* CrMoF<sub>6</sub> (chromium molybdenum fluoride) (R-3, rhombohedral), (11-20) surface plane, F termination above F and F, from the bulk band edges: r2SCAN+U EA 4.30 eV
* Ca<sub>2</sub>CrNbO<sub>6</sub> (calcium chromium niobium oxide) (P2<sub>1</sub>/c, monoclinic), (001) surface plane, 2 O termination above CrNb, from the bulk band edges: HSE06 EA 2.59 eV
* VMoO<sub>5</sub> (vanadyl molybdate) (P4/n, tetragonal), (201) surface plane, O termination above O (out of VO<sub>2</sub>), VO (out of VO<sub>2</sub>) and O, from the bulk band edges: HSE06 EA 4.81 eV
* Ga2SnO4 (Ama2), (100) surface, ending in O over Ga, from the bulk band edges: HSE06 EA 2.80 eV
* InF<sub>2</sub> (indium fluoride) (C2/c, monoclinic), (11-1) surface plane, F termination above half a layer of In and F, from the bulk band edges: r²SCAN EA 4.20 eV
* Cs<sub>3</sub>Y<sub>2</sub>Br<sub>9</sub> (cesium yttrium bromide) (R-3c, rhombohedral), (10-11) surface plane, Br (out of CsBr<sub>2</sub>) termination above Br, CsBr (out of CsBr<sub>2</sub>) and Y, from the bulk band edges: HSE06 EA 2.61 eV
* Ag<sub>2</sub>GaAlS<sub>4</sub> (silver gallium aluminum sulfide) (I-4, tetragonal), (110) surface plane, S termination above AgAl, from the bulk band edges: r²SCAN EA 4.20 eV
* Li<sub>3</sub>TaO<sub>4</sub> (lithium orthotantalate) (Pmn2<sub>1</sub>, orthorhombic), (010) surface plane, 2 Li termination above 2 O, from the bulk band edges: r²SCAN EA 0.72 eV
* BiBaO<sub>2</sub>I (Cmcm, orthorhombic), (110) surface plane, Ba termination above I, from the bulk band edges: r²SCAN EA 1.14 eV
* FeAg<sub>2</sub>GeSe<sub>4</sub> (Pmn2<sub>1</sub>, orthorhombic), (110) surface plane, Fe termination above Se, from the bulk band edges: HSE06 EA 4.47 eV
* Hg<sub>2</sub>GeO<sub>4</sub> (Fddd, orthorhombic), (111) surface plane, Hg termination above O, from the bulk band edges: r²SCAN EA 4.88 eV
* half-Heusler RhHfSb, (110) surface plane, RhHfSb termination above RhHfSb, from the bulk band edges: HSE06 EA 2.84 eV
* stillwellite-type strontium borophosphate, (10-10) surface plane, O (out of SrPO) termination above O, SrP (out of SrPO) and O, from the bulk band edges: r²SCAN EA 1.10 eV
* SnBa<sub>2</sub>Te<sub>2</sub>Se<sub>2</sub> (P2<sub>1</sub>/m, monoclinic), (10-1) surface plane, Ba termination above Te, from the bulk band edges: r2SCAN+rVV10 EA 3.22 eV
* ZnBa<sub>3</sub>ON<sub>2</sub> (P4/mmm, tetragonal), (100) surface plane, half a layer of Ba<sub>2</sub>O termination above BaZnN<sub>2</sub>, from the bulk band edges: HSE06 (remark: The ionisation energy lies outside the usual range, so it may be wrong) EA 0.50 eV
* Fe<sub>2</sub>Zn<sub>2</sub>OTe<sub>3</sub> (P-4m2, tetragonal), (001) surface plane, half a layer of Te termination above Zn, from the bulk band edges: HSE06 EA 3.86 eV